Formula & Space group & Functional & Result \\
\hline
Zn(IO$_{3}$)$_{2}$·2H$_{2}$O & P$\bar{1}$ & r²SCAN+rVV10 & elastic constant C$_{24}$ 6.0 GPa; elastic constant C$_{25}$ -2.5 GPa; elastic constant C$_{26}$ -6.5 GPa; elastic constant C$_{34}$ 8.2 GPa; elastic constant C$_{35}$ -10.9 GPa; elastic constant C$_{36}$ -4.3 GPa \\
TaPd$_{6}$In & P4/mmm & r2SCAN meta-GGA & DOS at E$_{F}$ with SOC 0.12 per eV per atom \\